Simulation summary

r2SCAN predicts that Sr2IrAu3Ge4 (P-4m2) has a plasma frequency of 4.79 eV, a rms Fermi velocity of 6.14 ×10⁵ m/s, a resistivity times mean free path of 14.3 ×10⁻¹⁶ Ω m², a lowest plasma frequency of 2.90 eV, a highest plasma frequency of 5.50 eV and a resistivity times mean free path along best axis of 10.5 ×10⁻¹⁶ Ω m².

r2SCAN predicts that Pt3Pb2Se2 (Cmcm) has a plasma frequency of 2.44 eV, a rms Fermi velocity of 5.14 ×10⁵ m/s, a resistivity times mean free path of 45.7 ×10⁻¹⁶ Ω m², a lowest plasma frequency of 1.91 eV, a highest plasma frequency of 3.12 eV and a resistivity times mean free path along best axis of 28.9 ×10⁻¹⁶ Ω m².

r2SCAN predicts that Ta4FeSi (P4/mcc) has a plasma frequency of 1.80 eV, a rms Fermi velocity of 1.68 ×10⁵ m/s, a resistivity times mean free path of 29.2 ×10⁻¹⁶ Ω m², a lowest plasma frequency of 1.59 eV, a highest plasma frequency of 2.17 eV and a resistivity times mean free path along best axis of 27.6 ×10⁻¹⁶ Ω m².

r2SCAN predicts that Sc2PtB6 (Pbam) has a plasma frequency of 2.26 eV, a rms Fermi velocity of 2.69 ×10⁵ m/s, a resistivity times mean free path of 27.9 ×10⁻¹⁶ Ω m², a lowest plasma frequency of 2.03 eV, a highest plasma frequency of 2.56 eV and a resistivity times mean free path along best axis of 21.9 ×10⁻¹⁶ Ω m².

r2SCAN gives Sc4HfN4 (R-3m) a plasma frequency of 3.58 eV, a rms Fermi velocity of 4.13 ×10⁵ m/s, a resistivity times mean free path of 16.7 ×10⁻¹⁶ Ω m², a lowest plasma frequency of 1.80 eV, a highest plasma frequency of 4.20 eV and a resistivity times mean free path along best axis of 12.4 ×10⁻¹⁶ Ω m².

r2SCAN predicts that Sr2AgGa4Ge3 (P-4m2) has a plasma frequency of 4.27 eV, a rms Fermi velocity of 7.03 ×10⁵ m/s, a resistivity times mean free path of 21.6 ×10⁻¹⁶ Ω m², a lowest plasma frequency of 1.40 eV, a highest plasma frequency of 5.14 eV and a resistivity times mean free path along best axis of 15.4 ×10⁻¹⁶ Ω m².

r2SCAN gives SrMg6Si2 (P4/mmm) a plasma frequency of 4.72 eV, a rms Fermi velocity of 8.10 ×10⁵ m/s, a resistivity times mean free path of 18.7 ×10⁻¹⁶ Ω m², a lowest plasma frequency of 4.48 eV, a highest plasma frequency of 5.15 eV and a resistivity times mean free path along best axis of 15.9 ×10⁻¹⁶ Ω m².

r2SCAN gives HfNb3Co8 (P3m1) a plasma frequency of 2.36 eV, a rms Fermi velocity of 1.98 ×10⁵ m/s, a resistivity times mean free path of 19.1 ×10⁻¹⁶ Ω m², a lowest plasma frequency of 2.14 eV, a highest plasma frequency of 2.47 eV and a resistivity times mean free path along best axis of 18.3 ×10⁻¹⁶ Ω m².

r2SCAN gives Pd3AgHg2 (Cmmm) a plasma frequency of 6.10 eV, a rms Fermi velocity of 10.3 ×10⁵ m/s, a resistivity times mean free path of 14.2 ×10⁻¹⁶ Ω m², a lowest plasma frequency of 5.48 eV, a highest plasma frequency of 7.17 eV and a resistivity times mean free path along best axis of 10.6 ×10⁻¹⁶ Ω m².

r2SCAN predicts that ZrTa2Ir9 (P4/mmm) has a plasma frequency of 5.01 eV, a rms Fermi velocity of 5.84 ×10⁵ m/s, a resistivity times mean free path of 12.6 ×10⁻¹⁶ Ω m², a lowest plasma frequency of 4.59 eV, a highest plasma frequency of 5.20 eV and a resistivity times mean free path along best axis of 11.7 ×10⁻¹⁶ Ω m².

r2SCAN+rVV10 predicts that NH4AuI3 (P-1) has a plasma frequency of 2.45 eV, a rms Fermi velocity of 8.41 ×10⁵ m/s, a resistivity times mean free path of 70.3 ×10⁻¹⁶ Ω m², a lowest plasma frequency of 0.16 eV, a highest plasma frequency of 4.06 eV and a resistivity times mean free path along best axis of 26.0 ×10⁻¹⁶ Ω m².

r2SCAN+rVV10 predicts that RhSe4 (P21/c) has a plasma frequency of 2.21 eV, a rms Fermi velocity of 2.89 ×10⁵ m/s, a resistivity times mean free path of 31.8 ×10⁻¹⁶ Ω m², a lowest plasma frequency of 0.89 eV, a highest plasma frequency of 2.98 eV and a resistivity times mean free path along best axis of 18.9 ×10⁻¹⁶ Ω m².

r2SCAN predicts that Na3Mn2PuS6 (C2/m) has a plasma frequency of 0.88 eV, a rms Fermi velocity of 1.66 ×10⁵ m/s, a resistivity times mean free path of 112 ×10⁻¹⁶ Ω m², a lowest plasma frequency of 0.50 eV, a highest plasma frequency of 1.14 eV and a resistivity times mean free path along best axis of 73.6 ×10⁻¹⁶ Ω m².

r2SCAN gives La6Pd2Au (Immm) a plasma frequency of 1.71 eV, a rms Fermi velocity of 1.89 ×10⁵ m/s, a resistivity times mean free path of 34.7 ×10⁻¹⁶ Ω m², a lowest plasma frequency of 1.67 eV, a highest plasma frequency of 1.78 eV and a resistivity times mean free path along best axis of 31.6 ×10⁻¹⁶ Ω m².

r2SCAN predicts that YCo3Ge2 (P6/mmm) has a plasma frequency of 4.24 eV, a rms Fermi velocity of 5.14 ×10⁵ m/s, a resistivity times mean free path of 15.0 ×10⁻¹⁶ Ω m², a lowest plasma frequency of 2.44 eV, a highest plasma frequency of 6.48 eV and a resistivity times mean free path along best axis of 6.95 ×10⁻¹⁶ Ω m².

r2SCAN gives Ti4IrAl (C2/m) a plasma frequency of 3.18 eV, a rms Fermi velocity of 3.08 ×10⁵ m/s, a resistivity times mean free path of 15.8 ×10⁻¹⁶ Ω m², a lowest plasma frequency of 2.22 eV, a highest plasma frequency of 4.17 eV and a resistivity times mean free path along best axis of 9.80 ×10⁻¹⁶ Ω m².